Calculated properties

Q: What does DFT-PBEsol give for the (100) surface of Cs3AgF4 [Immm] (4.0 Å film)?
A: The valence band maximum below the vacuum level is 3.0 eV.

Q: What does r2SCANh give for Al$_3$As$_5$Ga$_3$P [R3]?
A: The computed VBM–CBM gap is 1.8 eV.

Task: estimate the DFT-PBEsol result for the (100) surface plane of Co$_2$N [Pnnm] (film 10.6 angstroms in thickness).
Answer: surface energy σ 2.4 J/m2

Q: What does hybrid DFT (HSE06) give for the (10$\bar{1}$0) surface plane of Ge$_2$Ni$_3$SiTi$_3$ [P$\bar{6}$2m] (film 21.3 angstroms in thickness)?
A: The computed VBM–CBM gap is 0.0 eV.

Q: What does MACE-MPA-0 (machine-learned potential) give for the (010) surface plane of Ba$_2$CaNbO$_6$ [C2/m] (film 8.9 angstroms in thickness)?
A: The surface energy σ is 0.9 J/m2.

Task: estimate the HISS result for a (100)-oriented slab of FeGe$_2$ (ca. 9 Å thick) (remark: doubtful).
Answer: E$_{vac}$ − E$_F$ 5.0 eV

Q: What does hybrid DFT (HSE06) give for Ba$_3$Cu$_2$O$_9$Ru [P$\bar{3}$m1]?
A: The DOS within ~0.4 eV of E$_F$ is 0.239 states/eV per atom, the DOS spin polarization near E$_F$ is 63.64 % and the largest on-site spin moment is 1.041 μ_B.

Task: estimate the rMS-RPBEl result for the (110) surface plane of OSZn$_2$ [I$\bar{4}$2d] (film 7.0 angstroms in thickness).
Answer: conduction band minimum below the vacuum level 3.8 eV

Q: What does rev-vdW-DF2 give for a 2D form of ordered Hf$_{0.25}$Zr$_{0.75}$Se$_2$ [R$\bar{3}$m] (1 monolayer)?
A: The valence band maximum below the vacuum level is 5.8 eV.

Q: What does DFT (r2SCAN) give for P$_3$Tc$_2$ [C2/m]?
A: The enthalpy of formation is -0.6 eV per atom.

Task: estimate the TM result for Al3B2N4P [Imm2].
Answer: DOS within ~0.4 eV of E$_F$ 0.086 states/eV per atom

Q: What does DFT-PBEsol give for the (101) surface plane of AsCeORu [P4/nmm] (film 7.2 angstroms in thickness)?
A: The E$_{vac}$ − E$_F$ is 2.9 eV.

Task: estimate the PET-OMAD-S (machine-learned potential) result for In at the Bi position (In$_\text{Bi}$) in BiPt$_2$Te$_3$ [P$\bar{3}$m1] (1 out of 6).
Answer: substitutional energy -0.2 eV

Q: What does hybrid DFT (HSE06) give for B at the C position (B$_\text{C}$) in CMgN$_2$ [I$\bar{4}$2d] (1 out of 8)?
A: The lattice parameter a is 9.001 Å, the c-axis length is 5.562 Å, the doped-site bond distance d$_{avg}$, averaged over the 2 nearest neighbours is 1.322 Å and the per-atom volume change ΔV/V$_0$ is 0.198 %.

Q: What does HISS give for the (110) surface plane of ordered Hf$_{0.75}$Zr$_{0.25}$C [P4/mmm] (film 11.6 angstroms in thickness)?
A: The E$_{vac}$ − E$_F$ is 4.3 eV.

Task: estimate the hybrid DFT (HSE06) result for Cd$_3$GaInO$_6$ [R3m].
Answer: computed largest eigenvalue gap in the neighborhood of the Fermi level 1.544 eV and computed E$_{LUMO}$ − E$_{HOMO}$ 1.544 eV